Computed values

We ran LDA on TlMg3N (Pm-3m) and found that its DOS near EF (about ±0.2 eV) is 0.284 states/eV per atom.

We ran PBEsol on ordered Mg0.2Zn0.4Hg0.4Te (Imm2) (remark: without LO-TO splitting) and found that its top zone-centre optical mode is 277 cm-1.

We ran r²SCAN+rVV10 on ZnNiPdCa2 (Imm2) and found that its atomic volume is 19.8 Å³ per atom.

When Cu2Ga2SeTe3 (C2) (-2.4% biaxial strain in the (001) plane) is calculated with PET-OMat-S (machine-learned potential) (remark: without LO-TO splitting), the top zone-centre optical mode is 220 cm-1.

We ran HISS on Hf2Ge (I4/mcm) (-3% biaxial strain in the (001) plane) (remark: without LO-TO splitting) and found that its top zone-centre optical mode is 261 cm-1.

We ran optB86b-vdW+SOC on La2FeAlO6 (I4/m) (+1.5% biaxial strain in the (001) plane) (remark: not the ground state) and found that its largest local magnetic moment (spin contribution) is 3.947 Bohr magnetons and its maximum absolute local orbital moment is 0.021 Bohr magnetons.

We ran PBEsol on Ga2AgLiSe4 (I-4) and found that its second-order elastic constant C13 is 40.82 GPa, its second-order elastic constant C33 is 60.39 GPa, its second-order elastic constant C44 is 24.81 GPa, its Poisson's ratio νH in the Hill approximation is 0.332, its polycrystalline longitudinal sound velocity is 3.783 km/s and its aggregate shear-wave velocity VS is 1.896 km/s.

We ran r²SCAN+D3(BJ) on Pt6VTa (Cmmm) (+0.8% biaxial strain in the (001) plane) and found that its DOS near EF (about ±0.2 eV) is 0.555 states/eV per atom, its DOS spin polarization near EF is 28.64 %, its largest local magnetic moment (spin contribution) is 1.505 Bohr magnetons, its E_strain is 3.182 meV/atom and its average in-plane normal stress (+ tensile, − compressive) is 4.191 GPa.

We ran HSE06 on B3N2Sb (P-4m2) and found that its ΔHf is 0.00 eV atom⁻¹.

When MgLuAu2Zn2 (P-3m1) is calculated with r²SCAN, the atomic volume is 18.3 Å³ per atom.

When AlCsSi (P-6m2) is calculated with HSE06, the calculated bandgap is 0.54 eV.

We ran PBEsol on RbSiH2 (C2) (+1% biaxial strain in the (100) plane) and found that its static εr is 6.0.

When FeKO6Cl (P312) is calculated with HSE06, the ρ_calc is 3.301 g/cm³, the average nearest-neighbour interatomic distance is 1.791 angstrom, the unit-cell parameter a is 4.676 angstrom, the c lattice constant is 6.015 angstrom and the average of the 6 shortest interatomic distances from the K site is 2.718 angstrom.

When Zn5MgS3Se3 (P3m1) (+2.4% biaxial strain in the (0001) plane, other dimensions held) is calculated with DD-RSH-CAM, the calculated bandgap is 3.27 eV.

When V2Nb2CN3 (P3m1) is calculated with optPBE-vdW (remark: doubtful: it includes the strain energy of another functional's geometry), the ΔHf is -0.90 eV atom⁻¹.

We ran PET-OMat-S+D3(BJ) (machine-learned potential) on NbAs2 (C2/m) (+0.5% biaxial strain in the (001) plane) and found that its lowest optical-branch frequency at the BZ center (negative for an imaginary mode) is 126.2 cm-1.